{"compound": "Ca2CdO3", "space_group": "Immm", "system": "(001) surface, 15.0 Å film", "method": "PBEsol", "ionization energy [eV]": 3.46}
{"compound": "BeZn3SeTe3", "space_group": "Cm", "system": "(010) surface, 4.1 Å film", "method": "HSE06", "ionization energy [eV]": 6.32}